First-principles data

At the DFT (r2SCAN) level, TiV<sub>5</sub> (space group C2/m) shows a lattice parameter a of 9.132 Å, a b of 4.193 Å, a lattice parameter c of 5.336 Å, a mass density of 6.040 g/cm³, a mean NN distance of 2.553 Å and a β (conventional cell) of 125.5 degrees. At the DFT (r2SCAN) level, ScAl5N6 (space group P-4m2) (-0.8% biaxial strain in the (110) plane) shows a lattice parameter a of 3.144 Å, a lattice parameter c of 13.30 Å, a mass density of 3.332 g/cm³, a mean NN distance of 1.912 Å, a minimum first-shell distance around Al of 1.896 Å and a distance from Al to its farthest first-shell neighbor of 1.901 Å.